First-principles data

Formula  Space group  Case  Functional  Remark  Result
TiAgAl6  P4/mmm  same cell size and shape as TiCuAl6  r2SCAN  -  theoretical VBM–CBM gap 0.0 eV
Y2ZnNi3  R-3m  -  PET-OMat-S (machine-learned potential)  without LO-TO splitting  top zone-centre optical mode 251 cm⁻¹
NaGaH4  F-43m  -  vdW-DF-cx  -  ΔH_f -0.1 eV/atom
Mn3Ga2Al  Cmmm  +1.5% shear deformation between [010] and [001]  r2SCAN  without LO-TO splitting  top zone-centre optical mode 329 cm⁻¹